First-principles data

the gas-phase ion-pair formation e⁻ + YMeCl2 → YCl2⁺ + CH3⁻ + e⁻ was studied in ωB97M-V//ωB97X-D3(BJ) (remark: not checked against measurements), where its thermochemical threshold energy at 0 K equals 9.48 eV.
Within HSE06-D3//r2SCAN+rVV10, MeSH adsorbed on amorphous Si2N2O with 1.7 NH2, 3.4 OH and 3.4 NH per nm² (coverage 0.85 per nm², intact) (remark: not checked against measurements; one small patch, and a learned potential made the glass; the surface is metastable, as it has a lower form) is found to have an adsorption energy (negative if bound) of -0.60 eV.
Within ωB97M-V//ωB97X-D3(BJ), the gas-phase abstraction RuCl2(CO)3 + H → RuCl(CO)3 + HCl (remark: this method missed its lab check on transition metals' reaction enthalpies) is found to have a reaction enthalpy at 298 K of -146.9 kJ/mol, a Gibbs energy of reaction at 100 °C and 1 bar of -164.0 kJ/mol, a Gibbs energy of reaction at 200 °C and 1 bar of -168.4 kJ/mol, a Gibbs energy of reaction at 300 °C and 1 bar of -172.4 kJ/mol and a Gibbs energy of reaction at 400 °C and 1 bar of -176.3 kJ/mol.
Br on N's site in free-standing monolayer h-BN was studied in r2SCAN+rVV10 + spin-orbit coupling (remark: such values missed their lab check), where its transition level above valence band (+2/+1) equals -0.92 eV, its transition level relative to the vacuum level (+2/+1) equals -6.96 eV, its transition level above valence band (+1/0) equals -0.20 eV, its transition level relative to the vacuum level (+1/0) equals -6.24 eV, its transition level above valence band (0/-1) equals 4.71 eV and its transition level relative to the vacuum level (0/-1) equals -1.33 eV.
the gas-phase dissociative electron attachment e⁻ + SiH3(iPr-amd) → SiH3⁻ + iPr-amd (iPr-amd: N,N'-diisopropylacetamidinato) was studied in B2GP-PLYP-D3(BJ)//ωB97X-D3(BJ) (remark: not checked against measurements), where its thermochemical threshold energy at 0 K equals 2.73 eV.
Within HSE06, the Hᵢ defect in theta-Al₂O₃ (charge 0, spin 1/2, about Cs symmetry, nucleus: O with 1 H at 1.52 Å and 3 Al at 1.78 to 1.92 Å, 1.52 Å from the atom with the most spin) (remark: this charge is never the stable one) is found to have a net p spin on the atom (in its PAW sphere) of 0.152 electrons.
Within HSE06, interstitial O next to interstitial O in monoclinic HfO2 [P21/c] (in its lowest form at each charge) (remark: not checked against measurements) is found to have a lowest principal value of the elastic dipole (positive if it expands the crystal) (charge +2, Fermi level at the valence band top) of 5.3 eV, a middle principal value of the elastic dipole (positive if it expands the crystal) (charge +2, Fermi level at the valence band top) of 13.7 eV and a highest principal value of the elastic dipole (positive if it expands the crystal) (charge +2, Fermi level at the valence band top) of 16.7 eV.
Within optB88-vdW//rev-vdW-DF2, the reaction Ta(HI)(NH)I* → Ta(NH)I* + HI* on N-terminated ε-TaN(10-11) (remark: the same calculation in rev-vdW-DF2 missed its lab check) is found to have an activation barrier from the adsorbed reactant of 0.12 eV.
Sb on Zr's site in monoclinic ZrO2 [P21/c] (in its lowest form at each charge) was studied in r2SCAN (remark: not checked against measurements), where its relaxation volume (charge -1, Fermi level at the valence band top) equals 11.0 Å³, its relaxation volume (charge -1, Fermi level at the conduction band bottom) equals 10.9 Å³, its slope of the formation energy with tensile biaxial strain in the (001) plane (charge -1, Fermi level at the valence band top) equals -152 meV/% and its slope of the formation energy with tensile strain under uniaxial stress along [100] (charge -1, Fermi level at the valence band top) equals -94 meV/%.
The reaction S-H* + MoO2Cl2 → S-MoO2Cl* + HCl (first ligand exchange) on Ge(100)-(2×1) with one SH and one H per dimer, all SH on the same side of the dimer row (1.28 nm² cell) was studied in rev-vdW-DF2//r2SCAN+rVV10 (remark: not checked against measurements), where its adsorption energy before reaction (negative if bound) equals -0.53 eV, its reaction energy (from the separated reactants to the separated products) equals -0.05 eV, its reaction energy (from the separated reactants to the separated products, at the best site found) equals -0.09 eV, its reaction energy (from the separated reactants to the adsorbed products, before desorption) equals -0.08 eV and its desorption energy of the gaseous product equals 0.03 eV.
The reaction MoOCl4 → MoOCl4* (with its Mo=O added across a bond of the surface's Si, which opens) on a-SiO₂ surface terminated by 4.1 Si-CH₃ nm⁻² (1.45 nm² cell) was studied in ωB97M-V//r2SCAN+rVV10 (remark: r2SCAN+rVV10 missed its lab check on barriers; an unconfirmed saddle; may include the release of crowding strain; one patch of a glass that a learned potential made; the slab may have a lower form), where its activation barrier (from the adsorbed state) equals 1.54 eV and its transition-state energy (relative to the separated reactants) equals 0.87 eV.
Within optB88-vdW//rev-vdW-DF2, Mo(NH)Cl* dissociation to MoNCl* and H* on the Mo/N termination of β-Mo₂N(001) (remark: this method puts whole depositions too far uphill) is found to have a reaction energy (each species adsorbed separately) of 0.08 eV.